- clean (111) surface of rhodium, N atom (in C6H18N3Sn; bonded to 2 C and Sn, and to Rh of the surface; one of 2 alike) of reacted Sn(NMe2)4 (split into C6H18N3Sn (on Rh) and C2H6N (on Rh)), at a coverage of 1.01/nm²: RPBE ΔSCF on r²SCAN+rVV10 geometries (remark: its lab check passed, but had no case like this; other products may be lower) Fermi-referenced N 1s XPS binding energy calibrated to a single measured peak 398.36 eV